Computed values

Ti3BiTe (P4/nmm, No. 129), gap: HSE06, wavelength: 365, period: 100, width: 30, height: 150 by Meep, on r2SCAN → wire-grid extinction ratio at 365 nm 31.4 dB, wire-grid transmittance at 365 nm 65 %
PtSi3P2 (P1) by HSE → calculated least direct gap 1.70 eV
In2Te (P-3m1, No. 164) by Boltzmann equation in the hybrid HSE06 → mean width of the phonons, as a share of their frequency, at 300 K by the Boltzmann equation in HSE06 9.05 %
MgGeP2 (I-42d) by PBEsol, with HSE06's band energies → weighted hole mobility, the mobility times the density-of-states mass to the power 3/2 91 cm²/(V s), hole mobility in the basal plane, where the crystal is tetragonal, trigonal or hexagonal 250 cm²/(V s)
InAlSb2 (P-4m2, No. 115) by Boltzmann equation in r2SCAN+rVV10 → share of the lattice thermal conductivity that is tunnelling between modes at 300 K by the Boltzmann equation in r2SCAN 0.00 %, ratio of the best direction's lattice thermal conductivity to the worst's at 300 K by the Boltzmann equation in r2SCAN 1.26, lattice thermal conductivity in its worst direction at 300 K by the Boltzmann equation in r2SCAN 13.75 W/(m K), mean width of the phonons, as a share of their frequency, at 300 K by the Boltzmann equation in r2SCAN 0.60 %, mean lattice thermal conductivity at 300 K by the Boltzmann equation in r2SCAN 16.18 W/(m K)
NdZnBi2 (P4/nmm, No. 129) by r2SCAN+rVV10 → density 9.71 g/cm³, energy above competing phases 109 meV/atom, states at Fermi level 0.41 per eV per atom
pyrophanite (manganese titanate) (R-3, No. 148) by r²SCAN → formation energy -2.83 eV/atom; vs measured: formation enthalpy = -2.8161 eV/atom (298 K)
copper(II) triflate (P-1, No. 2) by r2SCAN+U+rVV10 → calculated band gap 2.35 eV